crystal, system, method, remark, "estimated residual outward kinetic energy of H₂O after escape, for a recoil energy of 1.122 eV [eV]"
"OH-terminated a-InGaZnO₄, reconstructed, then dosed with HCl at 5.2 nm⁻²", "recoil ejection of H2O from the surface, H₂O kicked as a whole along the outward surface normal, no covalent bonds to the surface, O 1.08 Å below the highest atom, 1.16 nm² cell, 0 K", r2SCAN molecular dynamics, "not checked against measurements; may be off, as the trajectory didn't conserve energy well; a learned potential made the glass", 0.00